Computed values

bare TiN(100) slab, reaction CCTBA → Co2(CO)6* + C6H10* (CCTBA = dicobalt hexacarbonyl tert-butylacetylene) at a full inhibitor layer of butanethiol (bound by BuSH → C4H9S* + ½ H2; 5.6 per nm²), 1.78 nm² supercell, gas pressure 10 Pa | transition-state theory on rev-vdW-DF2//r2SCAN+rVV10 (remark: not checked against measurements; a structure isn't fully relaxed; a surface atom is drawn up, over an unknown barrier; from a constrained structure, not a true saddle; its electronic state is in doubt; the final products' energy is unknown; the reference layer relaxed to a lower form; with estimated vibrations) | log10 of the net rate per site in s⁻¹, ignoring competing reactions (150 °C): -80.0 | log10 of the net rate per site in s⁻¹, ignoring competing reactions (250 °C): -65.2 | log10 of the net rate per site in s⁻¹, ignoring competing reactions (350 °C): -55.0
amorphous HfO2 with 6.7 OH per 100 Å² of surface, reaction Hf(NMe2)4 → HfC8H24N4(H)* (in which the surface's O-H bond parts, with what it took from the surface in brackets; Hf(NMe2)4 = tetrakis(dimethylamido)hafnium) at a full inhibitor layer of 1-hexyne (bound by BuCCH + OH* → C6H9* + H2O; 5.0 per nm²), 1.19 nm² supercell, gas pressure 10 Pa | transition-state theory on optB88-vdW//r2SCAN+rVV10 (remark: not checked against measurements; a higher saddle may lie on the way; a product has no bond to the surface, and might desorb; an unconfirmed saddle; one patch of a glass that a learned potential made; the inhibitors move aside, over an unknown barrier; the product can fall back, so it assumes a further step that takes 1 s; with estimated vibrations) | log10 of the net rate per site in s⁻¹, ignoring competing reactions (150 °C): -41.6 | log10 of the net rate per site in s⁻¹, ignoring competing reactions (250 °C): -37.7 | log10 of the net rate per site in s⁻¹, ignoring competing reactions (350 °C): -35.0